DFT results

r2SCAN+rVV10 run on Al replacing Si at the CoSi2(111)/graphene-bilayer coincidence interface (Si-terminated CoSi2), area per solute 1.10 nm², commensurate at 3:7 surface cells, twist angle of 10.9°, in-plane strains of 0.1% and 0.1% in the graphene (remark: not checked against measurements; an idealized interface, with no sites tried inside the graphene) finished: free-surface segregation energy from a substitutional site in bulk CoSi2 (negative if bound) (solute on the CoSi2 fracture surface) = -0.04 eV
DFT-r2SCAN run on substitutional Ta on the Si site at the Si-terminated CoSi2(111)/N-terminated WC-type TaN(0001) coincidence interface, 1 solute per 0.86 nm², 7:12 surface unit cell match, twist angle 10.9°, TaN strain -2.2% and -2.2% (remark: not checked against measurements; an idealized interface, with no sites tried inside the TaN; a lower structure may exist; the clean interface may be only metastable; the conductor would break within itself first; the fracture surfaces are metastable) finished: free-surface segregation energy from a substitutional site in bulk CoSi2 (negative if bound) (solute on the TaN fracture surface) = -1.84 eV